Calculated properties

r²SCAN run on ruthenium metal (Ru) (Fm3̄m), substitutional Co on the Ru site at the (111) intrinsic stacking fault (remark: this method missed its lab check) finished: change in fault energy per 1% of sites, estimated for a dilute random solid solution = 8.8 mJ/m²